Compound, Case, Functional, Remark, Result
Zn-Si co-doped wurtzite AlN with 25% Zn and 25% Si on the cation sites, "σ = 0, Al24Zn12Si12N48 SQS (one configuration), lowest path found for P reversal of 48 f.u., no constraint on the path", r²SCAN+rVV10, -, V_TS per cation 21.19 Å3; c/a ratio at the saddle point 1.642; computed energy band gap (at the transition state) 2.21 eV
"cation–anion codoped Pca2₁ ZrO2 (Sc on 12.5% of cation sites, F on 6.25% of anion sites)", "σ = 0, Zr28Sc4O60F4 SQS (one configuration), homogeneous P reversal through Pbcm, O anions traversing the metal planes", r²SCAN+rVV10, -, V_TS per cation 33.19 Å3; computed energy band gap (at the transition state) 4.49 eV
"ZrO2:Ce (Pca2₁, Ce on 6.25% of cation sites)", "(001) film with ε_xx = ε_yy = -3% in the film plane, one Zr30Ce2O64 SQS supercell, all polar units switched together via the tetragonal phase", r²SCAN+rVV10, -, V_TS per cation 33.03 Å3; computed energy band gap (at the transition state) 2.63 eV
"Hf0.5Zr0.5O2, tetragonal, S.G. P42/nmc, cation sites 12.5% Y and 12.5% Nb", "zero stress, one Hf12Zr12Y4Nb4O64 special quasirandom structure (SQS)", r²SCAN+rVV10, -, cell volume per cation 33.76 Å3
w-AlN:Gd with Gd at 8.33% of cation sites, "(0001) film, in-plane biaxial strain +3%, a single quasi-random Al44Gd4N48 configuration, best (lowest) unconstrained path found for reversing P in 48 f.u.", r²SCAN+rVV10, 4f levels left out, V_TS per cation 22.88 Å3; c/a ratio at the saddle point 1.520; computed energy band gap (at the transition state) 3.46 eV
Be-Ti co-doped wurtzite GaN with 16.7% Be and 16.7% Ti on the cation sites, "zero stress, one Ga32Be8Ti8N48 special quasirandom structure (SQS)", r²SCAN+rVV10, -, cell volume per cation 21.67 Å3; ratio of the c to the a lattice parameter 1.608; average internal parameter u 0.3797
Mg-Hf co-doped wurtzite GaN with 4.17% Mg and 4.17% Hf on the cation sites, "zero pressure, single Ga44Mg2Hf2N48 SQS realization, uniform (no nucleation or domain walls) switching through the layered hexagonal structure", r²SCAN+rVV10, -, V_TS per cation 22.46 Å3; c/a ratio at the saddle point 1.405; computed energy band gap (at the transition state) 1.86 eV
antipolar Pbca-HfO2 with 12.5% of the host cations replaced by aluminum and 12.5% by niobium, "zero stress, one Hf24Al4Nb4O64 special quasirandom structure (SQS)", r²SCAN+rVV10, -, cell volume per cation 31.82 Å3
"HfO2:Pr (Pca2₁, 6.25% cation-site substitution, 1.56% of O sites vacant for charge balance)", "zero stress, one Hf30Pr2O63 special quasirandom structure (SQS)", r²SCAN+rVV10, -, cell volume per cation 33.71 Å3; mean polar displacement of the anions from their fluorite sites 0.277 Å
"Ba-substituted Pbca HfO2 (antipolar orthorhombic), Ba/(all cations) = 3.12%, compensating O vacancy site fraction = 1.56%", "epitaxially strained to the (001) plane of the polar phase at -3% biaxial strain, in its own lowest-energy orientation, single Hf31BaO63 SQS", r²SCAN+rVV10, -, "cell volume per cation 32.80 Å3; average in-plane normal stress, (σ_1 + σ_2)/2, tension positive -3.9 GPa"
w-AlN:Sc with Sc at 33.3% of cation sites, "(0001) film, in-plane biaxial strain +1%, a single quasi-random Al32Sc16N48 configuration, best (lowest) unconstrained path found for reversing P in 48 f.u.", r²SCAN+rVV10, -, V_TS per cation 23.17 Å3; c/a ratio at the saddle point 1.497; computed energy band gap (at the transition state) 3.16 eV
polar orthorhombic (Pca21) ZrO2 with Lu on 3.12% of the cation sites and Nb on 3.12% of the cation sites, "stress-free, one quasi-random Zr30LuNbO64 cell, uniform polarization reversal through the tetragonal structure", r²SCAN+rVV10, -, V_TS per cation 34.02 Å3; computed energy band gap (at the transition state) 3.72 eV
polar orthorhombic (Pca21) Hf0.5Zr0.5O2 with Y on 6.25% of the cation sites and compensating vacancies on 1.56% of the O sites, "clamped to the polar phase's (111) plane at +1% biaxial strain, in its own lowest orientation, one quasi-random Hf15Zr15Y2O63 cell", r²SCAN+rVV10, -, "cell volume per cation 34.25 Å3; average in-plane normal stress, (σ_1 + σ_2)/2, tension positive 3.6 GPa"
"GaN with 8.33% cation-site Sc doping in the layered-hexagonal (h-BN-type) phase, layers held planar", "epitaxially strained to the (0001) plane of the wurtzite phase at +3% biaxial strain, single Ga44Sc4N48 SQS", r²SCAN+rVV10, -, "cell volume per cation 22.37 Å3; ratio of the c to the a lattice parameter 1.435; average in-plane normal stress, (σ_1 + σ_2)/2, tension positive -4.6 GPa"
Zr-doped wurtzite AlN with Zr on 6.25% of cation sites and charge-compensating vacancies on 2.08% of cation sites, "(0001) epitaxial film, +3% biaxial strain, alloy modeled by one Al44Zr3N48 SQS", r²SCAN+rVV10, -, "cell volume per cation 22.05 Å3; ratio of the c to the a lattice parameter 1.493; average internal parameter u 0.3986; average in-plane normal stress, (σ_1 + σ_2)/2, tension positive 11.4 GPa"
antipolar Pbca-ZrO2 with 6.25% of the host cations replaced by lutetium and 6.25% by tantalum, "zero stress, one Zr28Lu2Ta2O64 special quasirandom structure (SQS)", r²SCAN+rVV10, -, cell volume per cation 33.61 Å3
"AlN with 25% cation-site Sc doping in the layered-hexagonal (h-BN-type) phase, layers held planar", "epitaxially strained to the (0001) plane of the wurtzite phase at +3% biaxial strain, single Al36Sc12N48 SQS", r²SCAN+rVV10, -, "cell volume per cation 20.65 Å3; ratio of the c to the a lattice parameter 1.307; average in-plane normal stress, (σ_1 + σ_2)/2, tension positive -10.4 GPa"
"Mn-substituted Pbca HfO2 (antipolar orthorhombic), Mn/(all cations) = 9.38%, compensating O vacancy site fraction = 4.69%", "zero stress, one Hf29Mn3O61 special quasirandom structure (SQS)", r²SCAN+rVV10, -, "cell volume per cation 32.87 Å3; spin-only net moment per cell, calculation started from ferromagnetic alignment 15 Bohr magnetons"
polar orthorhombic (Pca21) Hf0.5Zr0.5O2 with Ti on 6.25% of the cation sites, "(111) film at -2% biaxial strain, one quasi-random Hf15Zr15Ti2O64 cell, uniform polarization reversal through the tetragonal structure", r²SCAN+rVV10, -, V_TS per cation 33.07 Å3; computed energy band gap (at the transition state) 3.43 eV
Ca-Sn co-doped wurtzite GaN with 12.5% Ca and 12.5% Sn on the cation sites, "zero stress, one Ga36Ca6Sn6N48 special quasirandom structure (SQS)", r²SCAN+rVV10, -, cell volume per cation 24.91 Å3; ratio of the c to the a lattice parameter 1.608; average internal parameter u 0.3804
nonpolar orthorhombic Pbcn HfO2 co-doped with 3.12 cat.% La and 3.12 cat.% Sc and charge-compensated by vacancies on 1.56% of the oxygen sites, "zero stress, one Hf30LaScO63 special quasirandom structure (SQS)", r²SCAN+rVV10, -, cell volume per cation 36.30 Å3
"polar orthorhombic (Pca21) ZrO2 with Y on 6.25% of the cation sites, Ce on 3.12% of the cation sites and compensating vacancies on 1.56% of the O sites", "stress-free, one quasi-random Zr29Y2CeO63 cell, lowest unconstrained path found for polarization reversal in 32 formula units", r²SCAN+rVV10, -, V_TS per cation 34.51 Å3; computed energy band gap (at the transition state) 2.20 eV
"HfO2:Sr (Pca2₁, 3.12% cation-site substitution, 1.56% of O sites vacant for charge balance)", "epitaxially strained to the (111) plane of the polar phase at -2% biaxial strain, in its own lowest-energy orientation, single Hf31SrO63 SQS", r²SCAN+rVV10, -, "cell volume per cation 32.57 Å3; average in-plane normal stress, (σ_1 + σ_2)/2, tension positive -8.5 GPa"
Mg-Sn co-doped wurtzite AlN with 4.17% Mg and 4.17% Sn on the cation sites, "σ = 0, Al44Mg2Sn2N48 SQS (one configuration), lowest path found for P reversal of 48 f.u., no constraint on the path", r²SCAN+rVV10, -, V_TS per cation 21.67 Å3; c/a ratio at the saddle point 1.620; computed energy band gap (at the transition state) 3.66 eV
polar Pca2₁ ZrO2 with cation-site fractions of 6.25% Si and 6.25% Ce, "zero stress, one Zr28Si2Ce2O64 special quasirandom structure (SQS)", r²SCAN+rVV10, -, cell volume per cation 34.08 Å3; mean polar displacement of the anions from their fluorite sites 0.242 Å
"tetragonal (P42/nmc) phase of Hf0.5Zr0.5O2 doped with Sc on 6.25% of cation sites, with 1.56% of the O sites vacant for charge compensation", "epitaxially strained to the (111) plane of the polar phase at +2% biaxial strain, in its own lowest-energy orientation, single Hf15Zr15Sc2O63 SQS", r²SCAN+rVV10, "the tetragonal cell is distorted, and is tetragonal only on average", "cell volume per cation 33.72 Å3; average in-plane normal stress, (σ_1 + σ_2)/2, tension positive 3.0 GPa"
Zr-doped wurtzite AlN with Zr on 12.5% of cation sites and charge-compensating vacancies on 4.17% of cation sites, "zero pressure, single Al40Zr6N48 SQS realization, uniform (no nucleation or domain walls) switching through the layered hexagonal structure", r²SCAN+rVV10, -, V_TS per cation 20.71 Å3; c/a ratio at the saddle point 1.283; computed energy band gap (at the transition state) 2.60 eV
antipolar Pbca-ZrO2 with 12.5% of the host cations replaced by lutetium and 12.5% by tantalum, "zero stress, one Zr24Lu4Ta4O64 special quasirandom structure (SQS)", r²SCAN+rVV10, -, cell volume per cation 33.57 Å3
"Pca2₁ ZrO2 with Ce on 12.5% of the cation sites, clustered on neighbouring sites", "stress: 0, cell: Zr28Ce4O64, polarization reversal path: lowest found without constraints, formula units switched: 32", r²SCAN+rVV10, -, V_TS per cation 34.81 Å3; computed energy band gap (at the transition state) 2.50 eV
w-AlN:Sc with Sc at 41.7% of cation sites, "biaxially strained (+3%) (0001) film, single Al28Sc20N48 SQS, coherent polarization reversal through the layered hexagonal phase", r²SCAN+rVV10, -, V_TS per cation 21.96 Å3; c/a ratio at the saddle point 1.283; computed energy band gap (at the transition state) 1.60 eV
rock salt AlN with Li on 16.7% of the cation sites and V on 16.7% of the cation sites, "stress-free, one quasi-random Al32Li8V8N48 cell", r²SCAN+rVV10, -, cell volume per cation 16.79 Å3
Li-Ga co-doped wurtzite ZnO with 4.17% Li and 4.17% Ga on the cation sites, "zero pressure, single Zn44Li2Ga2O48 SQS realization, uniform (no nucleation or domain walls) switching through the layered hexagonal structure", r²SCAN+rVV10, -, V_TS per cation 22.26 Å3; c/a ratio at the saddle point 1.304; computed energy band gap (at the transition state) 1.35 eV